Calculated properties

Formula & Symmetry & System & Functional & Remark & Result \\
\hline
rutile GeO$_2$ & - & Co$_{\mathrm{Ge}}$, charge -2, spin 3/2, about D2h symmetry, nucleus: Co with 6 O at 2.01 Å, part of the defect and with the most spin & PBEsol on HSE06 geometries & - & atomic spin population (Voronoi partitioning) 2.550 electrons \\
α-cristobalite SiO$_2$(101) with a single-silanol density of 4.9 nm⁻² & - & band of the O-H stretch of OH bonded to B (one mode per cell) at the reacting site before the step B-O-H* + HfCl4 → B-O-HfCl3* + HCl (earlier: BCl3 binds at O-H and loses Cl as HCl, then H2O replaces the grafted group's Cl with OH, releasing HCl (twice)), A$_{cell}$ = 1.6 nm² & rev-vdW-DF2 & - & average length of the bonds undergoing the stretching vibration 0.973 Å \\
4H-SiC & - & F$_{\mathrm{i}}$-V$_{\mathrm{Si}}$ complex, at the k site of Si, total magnetic moment 1 μ_B for q = -2 and 0 μ_B for q = -3 & HSE06 hybrid DFT & such barriers missed their lab check, and real ones can be far lower & classical barrier for electron capture at charge state -2 (configuration-coordinate diagram) 0.03 eV; Marcus barrier for electron capture in charge state -2 0.02 eV \\
pristine AlN(10$\bar{1}$0) & - & ordered monolayer of the carboxylic acid C12H24O3 (R-COOH → RCOO* + H*, R = 11-hydroxyundecyl, H* on a surface anion), coverage 2.59 molecules nm⁻², 2 per surface cell & optB88-vdW on rev-vdW-DF2 geometries & this kind of calculation missed its lab check; such changes were mostly too negative & Φ$_{coated}$ − Φ$_{uncoated}$ (step in E$_{vac}$ at zero band bending) -1.30 eV \\
Si0.5Ge0.5(100)-(2×1), with one Cl on each dimer atom & - & C atom (in C4H10Ga; bonded to 2 H, C and Ga; one of 2 alike) of reacted GaEt3 (split into C4H10ClGa (with Cl from the slab, on Cl) and C2H5 (on Ge)), coverage 0.82 per nm² & HSE06 ΔSCF on r2SCAN+rVV10 geometries & not checked against measurements; one random arrangement of the alloy; other products may be lower & core-level binding-energy shift of C 1s with respect to C bonded to 2 H, C and Ga in GaEt3 vapor -0.35 eV \\
NiAl & Pm-3m & under a constant hydrostatic tension of 2 GPa, in tension along [100], other stresses relaxed, stress and strain counted from the hydrostatic state & r2SCAN meta-GGA & - & effective elastic modulus of the slowest sound wave at tensile strain ε = 35% 10.0 GPa; effective elastic modulus of the slowest sound wave at tensile strain ε = 37.5% 1.6 GPa \\
Ag:HfO$_2$ in the antipolar Pbca phase, 6.25 cation% Ag, with compensating V_O on 4.69% of O sites & - & fully relaxed Hf$_{30}$Ag$_2$O$_{61}$ supercell, one special quasi-random structure & DFT (PBEsol) & not checked against measurements & smallest pseudocubic lattice constant 4.982 Å; middle pseudocubic lattice parameter 5.091 Å; longest edge of the pseudocubic cell 5.216 Å \\
the reaction Ti(CH3)Cl3* → TiCl3* + CH3* on Si-terminated C54-TiSi2(111) precovered with 17.6 Ti per nm² & - & 1.36 nm² cell & optB88-vdW//rev-vdW-DF2 & the same calculation in rev-vdW-DF2 missed its lab check on clean surfaces' barriers; the program warned about an electronic state; it may split as it lands & transition-state energy relative to the adsorbed reactant 0.72 eV \\
a-InGaZnO$_4$ (cooling rate 3 K/ps) & - & In atom (bonded to 6 O at 2.09 to 2.47 Å), quenched structure 6, no defects & HSE06 on r2SCAN geometries & such values missed their lab check, which had only other elements; a learned potential made the glass & QCC C_Q for In-115 -154 MHz \\
tetragonal (P42/nmc) HfO$_2$ doped with Mg on 3.12% of the cation sites, with compensating vacancies on 1.56% and uncompensated vacancies on 3.12% of the O sites & - & fully relaxed Hf$_{31}$MgO$_{61}$ supercell, one special quasi-random structure & DFT (PBEsol) & not checked against measurements; the tetragonal cell is distorted, and is tetragonal only on average; the cell is held, and may deform if free; the atoms moved further after the cell was relaxed, which leaves some stress & mean high-frequency relative permittivity 5.46 \\
hydroxyl-covered (0001) face of alpha-Al$_2$O$_3$ with 15.3 bridged OH groups/nm² & - & band of the bend of OH bonded to two Al (mixed with the Al-O stretch of OH bonded to two Al; the 3rd highest in wavenumber of 4 such; 2 modes per cell) at the reacting site after the step O-H* + Hf(MeCp)2Me(OMe) → O-Hf(MeCp)2(OMe)* + CH4, A$_{cell}$ = 1.4 nm² & rev-vdW-DF2 & not checked against measurements; the product may have lower forms; less sure, as it couples to atoms that were held & IR intensity per cell from the dynamic dipole normal to the surface 2.4 km/mol \\
amorphous Ga-Zn-O with Ga:Zn = 1:5 & - & Zn atom (bonded to 4 O; 3.57 Å from the defect) at interstitial H (charge +1; as a hydroxyl; nearest metals Zn at 2.3 Å, Zn at 2.5 Å, Zn at 2.5 Å, Zn at 2.6 Å and Zn at 2.7 Å) & r2SCAN meta-GGA & such values missed their lab check; a learned potential made the glass & ⁶⁷Zn quadrupole coupling C_Q (eQV_zz/h) 15.4 MHz; asymmetry parameter η of the electric field gradient tensor 0.43 \\
gaseous La(NHMe)3 & - & name: tris(methylamido)lanthanum & ωB97M-V without VV10//ωB97X-D3(BJ) & not checked against measurements & mean static electronic polarizability ⟨α⟩ 17.2 Å³ \\
bare tetragonal SrTiO3(001), TiO2-ended & - & ordered monolayer of the amine C18H39N (R-NH2 → RNH2*, R = octadecyl), coverage 3.3 molecules nm⁻², 1 per surface cell & BEEF-vdW on rev-vdW-DF2 geometries & not checked against measurements & average reaction energy per adsorbate (uncoated surface and gas as reference, negative = favourable) -2.12 eV \\
monoclinic ZrO$_2$ & P2$_1$/c & H$_{\mathrm{i}}$-Nb$_{\mathrm{Zr}}$ complex, most stable configuration of each charge state & HSE06 hybrid DFT & not checked against measurements & (0/+) level relative to the valence band maximum 3.65 eV; dε(+1/0)/dP, referenced to the VBM -8 meV/GPa; pressure dependence of the (+1/0) level depth below E$_C$, d(E$_C$ − E$_T$)/dP 5 meV/GPa \\
Mo(C6H6)(CO)3 adsorbed on Mo(110) precovered with 9.1 NH per nm² & - & 1.75 nm² cell & optB88-vdW//rev-vdW-DF2 & the same calculation in rev-vdW-DF2 missed its lab check on clean surfaces; the layer rearranges into a lower form than its reference & adsorption energy E$_{ads}$ (negative = bound) -3.49 eV \\
H interstitial in amorphous In-Hf-O (In:Hf = 5:1) & - & - & HISS & a learned potential made the glass; not checked against measurements; only 7 of 18 sites gave a value; in r2SCAN it would probably ionise first at some sites; a larger cell would probably lower r2SCAN's barrier at some sites & σ over sites of the lowest single-hop barrier for metal-bonded H to hydroxyl, charge -1 0.32 eV \\
amorphous Ga-Zn-O with Ga:Zn = 1:1 & - & Ga atom (bonded to 5 O; to 6 O without the defect; 3.50 Å from the defect) at interstitial H (charge -1; as a hydroxyl; nearest metals Zn at 2.2 Å, Zn at 2.5 Å, Ga at 2.7 Å, Ga at 2.8 Å and Ga at 3.0 Å) & LAK on r2SCAN geometries & such values missed their lab check; a learned potential made the glass; metals trap two of the electrons & ⁷¹Ga quadrupole coupling constant (C_Q) 15.1 MHz \\
hexagonal TiB$_2$ & P6/mmm & F bound to the B vacancy, F with 3 Ti and 4 B neighbors & r2SCAN meta-GGA & not checked against measurements & interstitial F–vacancy binding energy without zero-point correction (positive = attractive) 3.52 eV; E$_b$ of interstitial F to the vacancy (with ZPE, E$_b$ > 0 for attraction) 3.53 eV \\
bare Pd(111) following fluorine adsorption, 3.8 × 10¹⁴ cm⁻² F added & - & reaction HF(g) → F(surface) + 1/2 H2(g), A = 0.79 nm² per surface cell & rev-vdW-DF2//r2SCAN+rVV10 & r2SCAN+rVV10 missed its lab check; its electronic state is in doubt; r2SCAN+rVV10's magnetism here may be an artefact & average reaction energy from zero to this coverage 0.57 eV \\
clean InN(0001)-2×2 with In adatoms & - & reaction Si2H6(g) → SiH3* + SiH3* (dissociative adsorption; SiH3 goes to the In adatom and SiH3 to the In rest atom) at an adatom and the nearest rest atom (bare In and bare In), 1.30 nm² cell & HSE06-D3(BJ)//r2SCAN+rVV10 & r2SCAN+rVV10 missed its lab check on barriers; a lower path may exist; its electronic state is in doubt; the surface has already gained unpaired spins & activation barrier relative to the adsorbed state 1.11 eV; energetic span of the reaction path (largest rise from any state to a later one) 1.11 eV \\
reaction Ti(N(CH3)2)2Cl2* → Ti(N(CH3)2)2Cl* + Cl* on Al-terminated Al3Ti(110) precovered with 8.6 Cl per nm² & - & lateral cell area: 1.4 nm² & rev-vdW-DF2 & this method missed its lab check on clean surfaces' barriers; the surface itself rearranges; the layer rearranges into a higher form than its reference, and a lower one may exist; may include a further rebuilding of the surface; the layer is metastable; only an estimate, as no saddle converged; it binds differently on the clean surface & coverage-induced shift of the transition-state energy from its clean-surface value, both relative to the gas phase 2.69 eV \\
cubic ScAl & Pm$\bar{3}$m & Ru$_{\mathrm{Sc}}$, chemical potentials bounded by the elemental phases or spontaneous vacancy formation, competing compounds not considered & RPBE on r2SCAN geometries & not checked against measurements; may not be converged with the cell's size & solution energy of Ru under Sc-rich conditions, relative to bulk Ru 0.36 eV; solution energy of Ru under Al-rich conditions, relative to bulk Ru -0.50 eV \\
bare Ru(0001) & - & C atom (in C14H17Ru; bonded to H, 2 C and Ru; one of 5 alike) of the adsorbed product of the step Ru(EtCp)2 → C14H17Ru* + H* (Ru(EtCp)2 dissociates at a C-H bond of an ethyl's CH3), coverage 0.99 per nm² & r2SCAN ΔSCF on r2SCAN+rVV10 geometries & not checked against measurements; the product may have lower forms; the hole is probably overscreened in this small cell; a charge-transfer final state, so the main line may lie higher & core-level C 1s binding-energy shift (relative to C bonded to H, 2 C and Ru in gaseous Ru(EtCp)2, the lower in binding energy of 2 such, after adding the adsorbate-free surface's work function) 0.67 eV; initial-state part of the C 1s shift (relative to C bonded to H, 2 C and Ru in gaseous Ru(EtCp)2, the lower in binding energy of 2 such, after adding the adsorbate-free surface's work function) 2.24 eV; final-state (screening) part of the C 1s shift (relative to C bonded to H, 2 C and Ru in gaseous Ru(EtCp)2, the lower in binding energy of 2 such, after adding the adsorbate-free surface's work function) -1.57 eV \\
reaction Rh(MeCp)(chd)* + O* → Rh(chd)* + cyclo[C(CH3)(O)CHCHCHCH]* on Rh(100) & - & chd: 1,3-cyclohexadiene & harmonic transition-state theory on RPBE//rev-vdW-DF2 & an adsorbed state has a lower form, perhaps behind a barrier; the path may rise further; only an estimate, as no saddle converged & 200 °C forward rate constant per site at unit coverages, log10(k/s⁻¹) 6.2; 300 °C forward rate constant per site at unit coverages, log10(k/s⁻¹) 7.2; 400 °C forward rate constant per site at unit coverages, log10(k/s⁻¹) 7.8 \\
CoI$_2$/CoSi$_2$(110) with mixed Co/Si termination & - & - & detailed balance with unit sticking on optB88-vdW//rev-vdW-DF2 & the same calculation in rev-vdW-DF2 missed its lab check on binding energies & log10 k$_{des}$ (s⁻¹) at 200 °C -22.5; log10 k$_{des}$ (s⁻¹) at 300 °C -15.6; log10 k$_{des}$ (s⁻¹) at 400 °C -10.7 \\
second intermediate species formed as H$_3$PO$_4$ splits the silicon–oxygen bond of Si(OSiH$_3$)F$_2$-OSiH$_3$ (a cluster mimicking SiO$_2$) in aqueous solution & - & 3 further explicit waters, etchant at 1 mol/L, associative path; at this point: adduct & B3LYP-D4/C-PCM & - & d(Si–O) for the bond to the leaving group 1.635 Å \\
bare (10$\bar{1}$0)-oriented β-Si$_3$N$_4$ surface & - & surface N atom (bonded to 4 Si; 1.9 Å below the adsorbate-free surface's top heavy atom) beside intact adsorbed BCl3, adsorbed at a surface density of 0.76 × 10¹⁴ per cm² & HSE06 ΔSCF on r2SCAN+rVV10 geometries & its lab check passed, but had no case like this; at best metastable, as a reacted form is lower; a bond of the surface opens & E$_B$(N 1s) (adsorbate-free surface E$_{vac}$ = 0, calibrated to one experimental line) 404.24 eV; ΔBE(N 1s) vs. the substrate peak 0.65 eV \\
non-crystalline In–Ga–Zn oxide with [In]:[Ga]:[Zn] = 2:3:1 & - & O atom (bonded to 2 In, 1 Ga and 1 Zn at 1.87 to 2.24 Å), quenched structure 7, no defects & HSE06 on r2SCAN geometries & such values missed their lab check; a learned potential made the glass & ¹⁷O quadrupole coupling constant (C_Q) 4.23 MHz \\
non-crystalline In–Ga–Zn oxide with [In]:[Ga]:[Zn] = 1:1:2 & - & Zn atom (bonded to 4 O at 1.87 to 2.09 Å), quenched structure 7, no defects & r2SCAN meta-GGA & such values missed their lab check; a learned potential made the glass & ⁶⁷Zn quadrupole coupling C_Q (eQV_zz/h) -22.2 MHz; asymmetry parameter η of the electric field gradient tensor 0.64 \\
anatase TiO2 & I41/amd & Al on Ti's site, net spin 2 μB at charge +1 and 1 μB at charge 0 & HISS & the same atoms are lower as another defect; the carrier changes its orbital on the way; the host also self-traps holes; such barriers missed their lab check, and real ones can be far lower & Marcus barrier for hole capture in charge state 0 0.02 eV \\
hydroxylated monoclinic HfO2(-111), with 2.3 terminal OH and 2.3 bridging OH per nm² & - & Cl atom (bonded to S, and to Hf of the surface) of intact adsorbed SOCl2, coverage 0.76 per nm² & HSE06 ΔSCF on r2SCAN+rVV10 geometries & not checked against measurements; partly dissociated, with a bond stretched by over 18%; at best metastable, as a reacted form is lower & ΔBE(Cl 2p3/2) vs. Cl bonded to S in SOCl$_2$(g) -3.05 eV \\